Computed values

RuB (I41md) | DFT (PBEsol) | electronic density of states near the Fermi level (within about 0.2 eV) 0.638 states/eV per atom | average band velocity magnitude at E_F 3.150 10⁵ m/s | directionally averaged bare plasma frequency 4.675 eV | in-plane Drude plasma frequency 5.058 eV | ω_p ∥ c 3.793 eV | direction-averaged ρλ 9.588 10⁻¹⁶ Ω m²
Ag1 Hg2 S1 Sc1 Se3 (Cm, No. 8) | MS0 (remark: doubtful) | direction-averaged hole mass m_h (harmonic mean) 0.653 m_0
Al1 Cu2 Mg1 (C2/m, No. 12) | optPBE-vdW | volume per atom 14.4 Å³ per atom
Al4 As5 Sc1 (I4̄, No. 82) | r²SCAN+SOC | formation energy from the elements -0.69 eV atom⁻¹
Ag1 B1 Se2 (I4̄2d, No. 122) | PBEsol+D3(BJ) | theoretical bandgap energy 1.51 eV
O1 Sc3 Sn1 (Pm3̄m, No. 221) | DFT (LDA) | volume per atom 16.4 Å³ per atom
S3 W1 (P6/mmm, No. 191) | HSE12s+SOC | electronic density of states near the Fermi level (within about 0.4 eV) 0.364 states/eV per atom
Ba1 F6 Mn1 Zn1 (P312, No. 149) | M05-2X | maximum local spin moment 4.633 Bohr magnetons